compound; space group; method; atomic volume [Å³/atom]
rhombohedral PdLaAs2; #166; GGA-PBEsol; 20.7